{"formula": "Ag2CdSnSe4", "sg": "Pm", "xc": "MS-PBEl", "calculated gap between the highest occupied and lowest unoccupied levels [eV]": 0.021}
{"formula": "MnFe6Al5", "case": "slab cut parallel to the (010) plane, around 12 Å thick, {110} surface in the parent cubic setting, substitutional Sn on the outermost Al sites", "xc": "LDA", "work function [eV]": 4.18}
{"formula": "beta1-Ni3Si", "case": "iridium dopant on a nickel site (Ir_{Ni}), 1/24 substitution", "xc": "HISS", "density of states N(E) averaged over approximately E_F ± 0.4 eV [states/eV per atom]": 0.401}
{"formula": "rhombohedral Ag8Al7Sn", "sg": "R-3m, rhombohedral", "case": "intermediate defect pair", "xc": "r²SCAN", "density of states N(E) averaged over approximately E_F ± 0.4 eV [states/eV per atom]": 0.275}
{"formula": "(001) monoclinic LaRuSn surface", "sg": "C2/m, monoclinic", "case": "slab thickness = 9.9 Å", "xc": "GGA-PBEsol", "surface energy γ [J/m^2]": 0.87}
{"formula": "Mg2CdZn3S6", "sg": "Cm", "case": "Cl substituting for S (next to 2 Cd and 2 Zn), 1 in 12", "xc": "GGA-PBEsol", "remark": "doubtful: it relaxed to a cell whose proportions differ from the given one's by over 8%", "substitution energy [eV]": 1.36}
{"formula": "LaPtAuAl2", "case": "slab cut parallel to the (100) plane, with a thickness of about 9 Å, orientation given in the ordered crystal's own axes", "xc": "HSEsol", "calculated electronic band gap [eV]": 0.00}
{"formula": "W2FeB2", "sg": "P4/mbm", "case": "Se substituting for B, 1 in 12", "xc": "LDA", "density of states N(E) averaged over approximately E_F ± 0.4 eV [states/eV per atom]": 0.644, "spin polarization near E_F [%]": -28.51, "net spin magnetisation per cell [μ_B]": 7.35, "largest atomic spin magnetic moment [μ_B]": 1.390}
{"formula": "NbSn3S8", "case": "sheet", "xc": "optPBE-vdW", "remark": "doubtful: the k-points may have missed a band edge, or a crossing of bands", "EA [eV]": 5.86}
{"formula": "Mg2ScCu9", "sg": "C2/m", "case": "neutral Mg vacancy, 36-atom cell, from the pure elements", "xc": "PET-MAD-S 1.6 (machine-learned potential)", "defect formation enthalpy ΔH_f [eV]": 2.03}
{"formula": "InCrS3", "case": "sheet", "xc": "HSE06", "EA [eV]": 4.62}
{"formula": "hexagonal Sr2CuZn2Sb3", "sg": "P63/mmc, hexagonal", "case": "neutral copper-on-zinc antisite (Cu_{Zn}), cell size N_atoms = 48", "xc": "HSE06", "calculated gap between the highest occupied and lowest unoccupied levels [eV]": 0.000}